Simulation summary

At the r²SCAN+rVV10//rev-vdW-DF2 level, the CCCH2CH2CH(O)CO* fragmentation step giving CCCH2CH2CHO* + CO* on an Ir(100) slab (remark: the same calculation in rev-vdW-DF2 missed its lab check) shows an E_a from the adsorbed reactant of 0.61 eV.
At the hybrid DFT (HSE06) level, B at an interstitial site in tetragonal indium aluminum phosphide InAlP2 (space group P-4m2) (remark: a charge may not be stable; a lower state may be missing; this method missed its lab check) shows a minimum stable charge state of -2 e.
According to optB88-vdW on rev-vdW-DF2 geometries, an ordered monolayer of the alkyne C20H38 (R-C≡CH → RCC* + ½ H2, R = octadecyl) on bare Ni(111) surface (5.5 molecules per nm², 2 per cell) (remark: this kind of calculation missed its lab check; such changes were mostly too negative; noisy by about 0.05 eV) has a WF shift vs. uncoated substrate of -1.47 eV.
At the hybrid DFT (HSE06) level, F_O in a-In2O3 (at an O site originally bonded to In at 2.12 Å, In at 2.12 Å, In at 2.18 Å, In at 2.25 Å, Fermi level at the conduction band minimum, against ½F2 and ½O2) (remark: a learned potential made the glass; not checked against measurements; one site in one model) shows an energy required to form the defect in charge state +1 of -1.50 eV.
According to DFT (r2SCAN), an In atom (bonded to 5 O; 3.77 Å from the defect) at an O vacancy (charge 0; the missing O was bonded to 3 In; nearest metals In at 1.7 Å, In at 1.9 Å, In at 2.0 Å, In at 3.6 Å and Zn at 3.7 Å) in a-In–Ga–Zn–O with cation ratio In:Ga:Zn = 3:1:1 (remark: such values missed their lab check, which had only other elements; a learned potential made the glass) has a quadrupole coupling constant C_Q of ¹¹⁵In of -229 MHz and an EFG tensor asymmetry of 0.61.
At the DFT (r2SCAN) level, SnS-type monolayer SnS (in a form that is relaxed from a start with the two planes slid opposite ways, and the metals close together between the chalcogens, on the polar form's lattice) (remark: not checked against measurements) shows a relative energy (polar phase set to zero) of 322.27 meV per 4-atom cell.
At the DFT (r2SCAN) level, Ru_Al at the Σ11 (113)[1-10] symmetric tilt boundary in L1_2-ordered Al3Sc (substituting on the most compressed Al site, one solute atom per 1.11 nm²) (remark: not checked against measurements) shows a segregation energy E_seg (zero: solute substituting in bulk Al3Sc, negative: bound) of 0.27 eV.
According to r²SCAN on HSE06 geometries, Hf on Zr's site next to interstitial O in monoclinic ZrO2 (space group P21/c) (charge +1, spin 1/2, about C1 symmetry, nucleus: Zr with 8 O at 2.10 to 2.30 Å, 2.19 Å from the atom with the most spin) (remark: this charge is never the stable one) has a Voronoi atomic spin population ρ of -0.013 electrons.
At the r²SCAN on HSE06 geometries level, Cl at an interstitial site in Si (charge 0, spin 1/2, about C2 symmetry, nucleus: Si with 4 Si at 2.35 to 2.36 Å, 3.25 Å from the atom with the most spin, mean of 2 alike) (remark: the cell is far too small for this state; sensitive to the k-mesh; the isotropic part lacks core polarization) shows an isotropic ²⁹Si hyperfine parameter A_iso of -17.6 MHz and an anisotropic part b of the silicon-29 hyperfine interaction (where A∥ = a + 2b) of 0.56 MHz.
At the DFT (r2SCAN) level, interstitial H near the orthorhombic Hf0.5Zr0.5O2(100)/amorphous Al2O3 interface (2.1 Å into the amorphous Al2O3 from interface 2, bonded to 1 O at charge +1, bonded to 1 Al at charge -1) (remark: one site in one model; the same calculation in HSE06 missed its lab check) shows an effective correlation energy U_eff at charge state 0 of -3.31 eV.
According to DFT (PBEsol), the solute element Zn at the (111)-oriented free surface of cubic Cu (space group Fm-3m) (unreconstructed, with the B step (close-packed, with a triangular microfacet), on the vicinal (332) surface with terraces 11.7 Å wide, one Zn per 7.6 Å of step) (remark: the same calculation in r2SCAN+rVV10 missed its lab check; sensitive to the k-mesh) has an E_terrace − E_step (total energies at the most stable site of each kind, positive if the step is preferred) of 0.08 eV, a ΔE_step per unit step length (Zn, terrace → step) of -11 meV/Å, a log10 of the step-to-terrace site occupancy ratio (most stable site of each, dilute Boltzmann estimate at 25 °C) of 1.4, a log10 of the step-to-terrace site occupancy ratio (most stable site of each, dilute Boltzmann estimate at 200 °C) of 0.9 and a log10 of the step-to-terrace site occupancy ratio (most stable site of each, dilute Boltzmann estimate at 400 °C) of 0.6.
At the DFT (r2SCAN) level, B on Mg's site next to Ga on Mg's site in MgO (space group Fm-3m) (charge 0, Cs symmetry, local vibrational mode: the highest of 3, an asymmetric O-B-O stretch) (remark: its lab check passed, but had no case like this) shows a harmonic frequency ω of 1249 cm⁻¹ and a mode wavenumber in the harmonic approximation (defect B as B-10 rather than B-11) of 1290 cm⁻¹.
At the rev-vdW-DF2//r²SCAN+rVV10 level, SiHMe3 adsorbed on fluorinated rutile SnO2(110), with 4.7 terminal F and 4.7 bridging F per nm² (coverage 0.78 per nm², reacted: split into SiC2H6 (on F) and CH4 (unbound), 1 Si-H and 1 Si-C bonds opened and 1 C-H bond formed) (remark: not checked against measurements; electrons probably enter the slab's conduction band, so it's sensitive to the cell and method; depends on the slab's thickness; other products may be lower) shows a reactive chemisorption energy, gas-phase reference (negative = exothermic) of -3.47 eV.
At the ωB97X-D3(BJ) level, the transition state of the gas-phase oxidative addition NbCp(CO)3 + H2O → NbHCp(OH)(CO)3 (singlet path) shows an imaginary frequency magnitude of 1356 cm⁻¹ and a Hirshfeld charge of the first reactant fragment of 0.19 e.
At the DFT (r2SCAN) level, Ru substituting for Ni at the Σ3 (111)[1-10] symmetric tilt grain boundary in CsCl-type NiAl (3.52 solute atoms per nm²) shows a nearest-neighbour Ru–Al spacing (minimum) of 2.51 Å, a nearest-neighbour Ru–Ni spacing (minimum) of 2.78 Å, a QTAIM (Bader) atomic charge of the Ru solute of -2.86 e and a solute-induced expansion normal to the boundary (relative to the clean boundary) of 0.05 Å.
According to harmonic transition-state theory on optB88-vdW//rev-vdW-DF2, on-surface decomposition of Al(N(CH3)2)2Br* to Al(N(CH3)2)2* and Br* on D0₂₃ ZrAl3(110) with Al termination (remark: the same calculation in rev-vdW-DF2 missed its lab check on barriers) has a lg(k_fwd/s⁻¹) at 200 °C of 10.5, a lg(k_fwd/s⁻¹) at 300 °C of 10.9, a lg(k_fwd/s⁻¹) at 400 °C of 11.2, a log10 of the backward rate constant in site⁻¹ s⁻¹ at 300 °C and unit coverages of 10.4 and a log10 of the reactive sticking probability at 300 °C of 0.0.
According to DFT (r2SCAN), an O atom (bonded to 2 Ga and 1 Zn; 2.91 Å from the defect) at an O vacancy (charge +2; the missing O was bonded to 2 Ga and 1 Zn; nearest metals Ga at 2.0 Å, Zn at 2.5 Å, Zn at 3.1 Å, Ga at 3.2 Å and Zn at 3.4 Å) in a-In–Ga–Zn–O with cation ratio In:Ga:Zn = 1:3:6 (remark: such values missed their lab check; a learned potential made the glass; includes a lasting rearrangement of the glass) has a nuclear quadrupole coupling constant C_Q of ¹⁷O of -3.88 MHz and an EFG tensor asymmetry of 0.58.
At the DFT (r2SCAN) level, a Zn atom (bonded to 4 O; to 5 O without the defect; 2.95 Å from the defect) at an O vacancy holding one H (charge -1; as H on metal; the missing O was bonded to 2 In and 1 Zn; nearest metals In at 1.7 Å, Zn at 1.8 Å, In at 2.6 Å, Zn at 2.8 Å and In at 3.0 Å) in amorphous In-Zn oxide (In:Zn = 1:5) (remark: not checked against measurements; a learned potential made the glass; it may ionize in a larger cell; metals trap two of the electrons, and in HSE06 such forms are almost never as stable as charge +1; without the cell's charged background, about 0.2 eV higher per unit of positive charge; with the core hole its sign may differ) shows an initial-state Zn 1s core-level shift (CLS) from the mean Zn binding energy in the defect-free film of -0.51 eV and a defect-induced initial-state shift in the Zn 1s binding energy of the same atom of -0.03 eV.
According to r²SCAN+rVV10, H-capped Ge(111) (H:Ge = 1:1 in the top layer) carrying 1.6 adsorbed O per nm² (1.25 nm² cell) (remark: this method missed its lab check on level shifts) has a modification-induced vacuum level shift, measured against the potential deep inside the slab of 0.15 eV.
According to PBE0-D3(BJ)/SMD//B3LYP-D4, the aqueous cleavage of the In-N bond of InCl2(H2O)-NHIn(OH)2(H2O) (a cluster model of InN) by H3PO4 (3 further explicit waters, etchant at 1 mol/L, a path on which the metal first binds the new group) (remark: this method missed its lab check; includes the metal's uptake of water; the metal may hold too few waters; forms with a further bridge, which can be much lower, were left out) has a Gibbs free energy change from the separated reactants to the product complex at 25 °C of -80.4 kJ mol⁻¹.
According to hybrid DFT (HSE06), Y on Hf's site next to a vacancy of O in monoclinic HfO2 (space group P21/c) (in its lowest form at each charge) (remark: the supercell may bias an open shell's anisotropy; not checked against measurements) has a slope of the defect formation energy versus biaxial strain in the (001) plane (tensile positive) for charge state 0 of -56 meV/% and a strain derivative of the defect formation energy under uniaxial tension along [100], charge state 0 of -31 meV/%.
According to RPBE//rev-vdW-DF2, the splitting of Co(CO)3(NO)* into Co(CO)3* and NO* on the silicon-terminated (111) face of CoSi2 already carrying 8.1 adsorbed hydrogen atoms per square nanometer (1.12 nm² cell) (remark: the layer rearranges into a lower form than its reference; counts from the reactant's rearranged layer; the top may be too high, as its layer is in a higher form than the reactant's; DFT didn't follow the whole path; the reactant is unbound in this method, so this means little) has an E_a from the adsorbed reactant of 1.23 eV.
According to rev-vdW-DF2, the reaction Al(dmap)(CH3)2* → Al(dmap)(CH3)* + CH3* on Al-terminated θ-CuAl2(001) precovered with 3.3 dmap per nm² (1.83 nm² cell, dmap: 1-dimethylamino-2-propoxide) (remark: this method missed its lab check on clean surfaces' barriers; the surface itself rearranges; the layer rearranges into a higher form than its reference, and a lower one may exist; it binds differently on the clean surface; the clean surface's cell may differ in width) has a ΔE_TS relative to the clean surface (gas-phase reference for both) of 3.03 eV.
According to harmonic transition-state theory on optB88-vdW//rev-vdW-DF2, the bond-breaking step that turns adsorbed CH3CHCH2 into adsorbed CH3CCH2 plus hydrogen adatom on Hf/N-terminated HfN(100) (remark: the same calculation in rev-vdW-DF2 missed its lab check on barriers) has a lg(k_fwd/s⁻¹) at 200 °C of 4.2, a lg(k_fwd/s⁻¹) at 300 °C of 5.8, a lg(k_fwd/s⁻¹) at 400 °C of 6.9, a log10 of the backward rate constant in site⁻¹ s⁻¹ at 300 °C and unit coverages of 5.2 and a log10 of the reactive sticking probability at 300 °C of -1.7.
At the transition-state theory on r²SCAN+rVV10 level, the reaction Ge-Se + HF → Ge-F + H-Se of one molecule with one Ge-Se bond in GeSe glass (at one 2.37 Å bond picked as typical, with the attacked Ge bonded to 2 Se and 2 Ge, and the leaving Se to 2 Ge at an angle of 107° to the bond) (remark: not checked against measurements; a learned potential made the glass; other bonds change too; no tunnelling or back reaction) shows a log10(A/s⁻¹) at 25 °C (ZPE term included in A) of 13.5, a log10 of the rate constant in s⁻¹ from the pre-reaction complex at 400 °C of 7.0, a log10 of the rate in s⁻¹, normalized per bond, at the equilibrium gas loading for 1 bar and 400 °C of -2.0, a log10(A/s⁻¹) at 400 °C (ZPE term included in A) of 12.9, a log10 of the rate constant in s⁻¹ from the pre-reaction complex at 900 °C of 9.3 and a log10 of the rate in s⁻¹, normalized per bond, at the equilibrium gas loading for 1 bar and 900 °C of 1.4.
According to harmonic transition-state theory on r²SCAN+rVV10//rev-vdW-DF2, the reaction Ru(CH2CHCHCH2)(PhEt)* + O* → Ru(cyclo[C(CHCH3)CHCHCHCHCH])(CH2CHCHCH2)* + OH* on Ru(0001) precovered with 7.5 O per nm² (1.59 nm² cell, PhEt: ethylbenzene) (remark: the same calculation in rev-vdW-DF2 missed its lab check on clean surfaces' barriers; an adsorbate's ring lies on the surface, and has nearly left its metal; an adsorbed state may be short-lived; the barrier may be far too high, as the path may not begin at the reactant's lowest pose; the barrier may be too low, as DFT didn't follow the whole path; may be too fast, as any rise to the separated fragments isn't counted) has a log10(k_f/s⁻¹) at 200 °C, per site at unit coverages of 0.4, a log10(k_f/s⁻¹) at 300 °C, per site at unit coverages of 2.6 and a log10(k_f/s⁻¹) at 400 °C, per site at unit coverages of 4.1.
At the HSE06 on r²SCAN geometries level, a Ga atom (bonded to 4 O; 3.52 Å from the defect) at an O vacancy holding one H (charge +1; as H on metal; the missing O was bonded to 1 In and 2 Ga; nearest metals Ga at 1.9 Å, Ga at 2.5 Å, In at 2.6 Å, In at 2.9 Å and Ga at 3.6 Å) in amorphous ternary oxide containing indium and gallium in a mole ratio of 2 to 1 (remark: such values missed their lab check; a learned potential made the glass) shows a ⁷¹Ga quadrupole coupling C_Q (eQV_zz/h) of 16.7 MHz.
At the r²SCAN+rVV10 level, one NH3 molecule in borosilicate glass with an atomic ratio B:Si = 4:15 (modeled as Si30B8O72) (at one cell's bottleneck, in a ring of 7 Si, 1 B and 8 O atoms, centred 2.19 Å from the nearest atom of the undisturbed glass, closest contact H to O 2.04 Å) (remark: the glass is a bond-switching model; a lower path may be missing) shows a hop length of 4.6 Å, a maximum displacement of any glass atom between the initial and final states of the hop of 0.5 Å, a single-hop migration barrier from the shallower site (coarser settings) of 0.70 eV and an activation energy for that single hop out of the deeper well (coarser computational settings) of 1.29 eV.
According to ωB97M-V/SMD//B3LYP-D4, the first transition state in the aqueous cleavage of the Si-O bond of Si(OH)3-OH by acid hydrolysis with H3O⁺ (4 further explicit waters, etchant at 1 mol/L, associative path; at this point: Si-O forms and H transfer) has a Wiberg bond index (WBI) for the Si-O bond to the departing group of 0.52, a charge of the central Si in Knizia's intrinsic atomic orbital scheme of 1.90 e, a net atomic charge of the leaving O from IAO population analysis of -0.76 e and a Si-O WBO (bond being formed) of 0.26.
According to harmonic transition-state theory on RPBE//rev-vdW-DF2, the reaction MoOCl4* → MoCl4* + O* on Si-terminated tetragonal MoSi2(112) precovered with 6.5 CH3 per nm² (1.24 nm² cell) (remark: the surface itself rearranges; the layer rearranges into a higher form than its reference, and a lower one may exist; an adsorbed state may be short-lived; the layer has a lower arrangement that the search missed; the saddle has no imaginary mode on a rigid slab; may include a further rebuilding of the surface; may be too fast, as any rise to the separated fragments isn't counted; the reactant is unbound in this method, so this means little) has a lg(k_fwd/s⁻¹) at 200 °C of 4.6, a lg(k_fwd/s⁻¹) at 300 °C of 6.2 and a lg(k_fwd/s⁻¹) at 400 °C of 7.4.
According to rev-vdW-DF2, the band of the twist of NH2 bonded to Hf and Si (mixed with the wag of NH2 bonded to Hf and Si; one mode per cell) at the reacting site after the step N-H* + HfCl4 → N-HfCl3* + HCl on β-Si3N4(10-10) with 4.5 NH2 and 4.5 NH per nm² (1.3 nm² cell) (remark: such values missed their lab check in r2SCAN+rVV10; the product may have lower forms) has a harmonic frequency ω of 1083 cm⁻¹.
At the PBEsol ΔSCF on r²SCAN geometries level, Al on B's site next to O on N's site in h-BN (space group P63/mmc) (at the measured lattice, charge -1, atom: B with 2 N at 1.42 to 1.44 Å and 1 O at 1.43 Å, 1.4 Å from the defect) (remark: such values missed their lab check, which had only other elements; less sure, as charge may have moved towards the hole) shows a B 1s binding energy shift with respect to the pristine bulk of 0.40 eV.